Simulation summary

the product complex of the gas-phase abstraction MoCl5 + GeH3 → MoCl4 + GeH3Cl (triplet) was studied in PW6B95-D3(BJ)//ωB97X-D3(BJ) (remark: not checked against measurements), where its ΔH_298 with respect to the isolated reactants equals -257.5 kJ mol⁻¹.
Within PBE0-D3(BJ)//ωB97X-D3(BJ), the product complex of the gas-phase protolysis Nb((CH3)3CN)(N(CH3)2)3 + (CH3)2NNH2 → Nb(CH3N(CH3)NH)((CH3)3CN)(N(CH3)2)2 + HN(CH3)2 (singlet) (remark: not checked against measurements) is found to have a ΔH_298 with respect to the isolated reactants of -58.6 kJ mol⁻¹.
Within r2SCAN-D4//ωB97X-D3(BJ), a gas-phase oxidative-addition intermediate (reactants IrCl3 + SiH2Cl2, product IrH(SiHCl2)Cl3) (triplet, with both the old and the new bonds) (remark: not checked against measurements; strong spin-orbit coupling is left out) is found to have a ΔH_298 with respect to the isolated reactants of -86.1 kJ mol⁻¹.
Within r2SCAN-D4//ωB97X-D3(BJ), the product complex of the gas-phase abstraction Co(tmeda)Cl2 + OH → Co(CH3N(CH3)CH2CHN(CH3)CH3)Cl2 + H2O (triplet; tmeda: tetramethylethylenediamine) (remark: not checked against measurements; spin-contaminated) is found to have a ΔH_298 with respect to the isolated reactants of -175.2 kJ mol⁻¹.
the reactant complex of the gas-phase abstraction Ti(CH3)2Cp2 + CH3 → Ti(CH2)(CH3)Cp2 + CH4 (doublet) was studied in ωB97M-V//ωB97X-D3(BJ) (remark: not checked against measurements), where its ΔH_298 with respect to the isolated reactants equals -4.3 kJ mol⁻¹.
Within PBE0-D3(BJ)//ωB97X-D3(BJ), the entrance-channel complex of the gas-phase SiBr2(NH2)2 + NH3 → SiBr(NH2)3 + HBr protolysis (singlet) (remark: not checked against measurements) is found to have a ΔH_298 with respect to the isolated reactants of -27.3 kJ mol⁻¹.
the reactant complex of the gas-phase ligand exchange CoCl2 + SiH2Cl2 → CoHCl + SiHCl3 (quartet) was studied in PW6B95-D3(BJ)//ωB97X-D3(BJ) (remark: not checked against measurements), where its ΔH_298 with respect to the isolated reactants equals -39.1 kJ mol⁻¹.
the entrance-channel complex of the gas-phase Mo(NH2)Cl4 + NH3 → Mo(NH2)2Cl3 + HCl protolysis (doublet) was studied in PBE0-D3(BJ)//ωB97X-D3(BJ) (remark: not checked against measurements), where its ΔH_298 with respect to the isolated reactants equals -92.4 kJ mol⁻¹.
Within ωB97M-V//ωB97X-D3(BJ), the entrance-channel complex of the gas-phase Hf(NH2)2Cl2 + NH3 → Hf(NH2)3Cl + HCl protolysis (singlet) (remark: not checked against measurements) is found to have a ΔH_298 with respect to the isolated reactants of -83.7 kJ mol⁻¹.
the reactant complex of the gas-phase ligand exchange Ni(tmeda)Cl2 + AlI3 → Ni(tmeda)ClI + AlClI2 (triplet; tmeda: tetramethylethylenediamine) was studied in PW6B95-D3(BJ)//ωB97X-D3(BJ) (remark: not checked against measurements), where its ΔH_298 with respect to the isolated reactants equals -123.2 kJ mol⁻¹.
the reactant complex of the gas-phase abstraction Ti(N(CH3)2)3Cp + OH → Ti(CH3NCH2)(N(CH3)2)2Cp + H2O (doublet) was studied in PW6B95-D3(BJ)//ωB97X-D3(BJ) (remark: not checked against measurements), where its ΔH_298 with respect to the isolated reactants equals -166.6 kJ mol⁻¹.
Within PBE0-D3(BJ)//ωB97X-D3(BJ), a silylation intermediate (PtCl2(CO)2 + SiHCl3 → Pt(SiCl3)Cl(CO)2 + HCl, gas phase) (singlet, whose only reacting bonds are the old Pt-Cl and the new Pt-Si) (remark: not checked against measurements) is found to have a ΔH_298 with respect to the isolated reactants of 32.4 kJ mol⁻¹.
Within r2SCAN-D4//ωB97X-D3(BJ), the reactant complex of the gas-phase ligand exchange Cu(acac)2 + SiH(CH3)3 → CuH(acac) + Si(CH3)3(OC(CH3)(CHC(CH3)(O))) (doublet; acac: acetylacetonate) (remark: not checked against measurements) is found to have a ΔH_298 with respect to the isolated reactants of -23.5 kJ mol⁻¹.